Calculated properties

dicalcium germanate (No. 62)
functional: r²SCAN
hole polaron level above the VBM: 2.05 eV
self-trapping energy for holes: 0.782 eV

Y2SiO4(CO3) (No. 2)
functional: r²SCAN
hole polaron level above the VBM: 1.97 eV
self-trapping energy for holes: 0.83 eV

caesium pentafluorotellurate(IV) (No. 62)
functional: r²SCAN+rVV10
hole polaron level above the VBM: 3.74 eV
self-trapping energy for holes: 1.345 eV

Pb2VO2(SeO3)2Cl (P21)
functional: r²SCAN
hole polaron level above the VBM: 1.47 eV
self-trapping energy for holes: 0.63 eV
O-site self-trapped hole (STH) level above the valence band edge: 0.00 eV